When an O vacancy with added 2 F near the interface of SiO2 on Si0.5Ge0.5(001) strained to Si (z = 0.3 Å into Si0.5Ge0.5, with z = 0 at interface 1) is calculated with HISS (remark: one site in one model; not checked against measurements), the E_pass (vs. F2 molecules, E_F at Si0.5Ge0.5 midgap, exothermic if negative) is -8.57 eV and the passivation reaction energy (negative if exothermic) from 2 HF, releasing H2 (Fermi level at mid-gap of Si0.5Ge0.5) is -2.48 eV. We ran HISS on Sn_Ga-F complex near the a-Al2O3/a-InGaZnO4 interface (distance from interface 1 into the amorphous InGaZnO4: 0.6 Å) (remark: one site in one model; the passivant doesn't stay bonded at the defect; its depth differs with its charge; not checked against measurements) and found that its energy of reaction for passivation, atoms referenced to F2 molecules, Fermi energy at midgap of a-InGaZnO4 (negative = exothermic) is -2.34 eV and its passivation reaction energy with HF as source and 1/2 H2 as by-product, E_F at mid-gap of amorphous InGaZnO4 (negative if exothermic) is 0.70 eV. We ran r²SCAN on a complex of one oxygen vacancy and 2 fluorine atoms near the interface of SiO2 on the polar surfaces of Al0.25Ga0.75N (1.0 Å into amorphous SiO2 from interface 1 (metal-polar Al0.25Ga0.75N(0001)/SiO2)) (remark: one site in one model; includes a wider rearrangement of the stack; not checked against measurements) and found that its E_pass (vs. F2 molecules, E_F at Al0.25Ga0.75N midgap, exothermic if negative) is -9.76 eV and its passivation reaction energy (negative if exothermic) from 2 HF, releasing H2 (Fermi level at mid-gap of Al0.25Ga0.75N) is -4.13 eV. We ran r²SCAN on a V_O–F pair near the Al2O3/GaN(0001) heterointerface (2.7 Å into amorphous Al2O3 from interface 1 (Ga face, (0001), of GaN)) (remark: one site in one model; includes a wider rearrangement of the stack; a lower structure may be missing; not checked against measurements) and found that its E_pass (vs. F2 molecules, E_F at GaN midgap, exothermic if negative) is -3.52 eV and its passivation energy E_pass (HF in, 1/2 H2 out, negative = exothermic) at midgap Fermi level of GaN is -0.71 eV.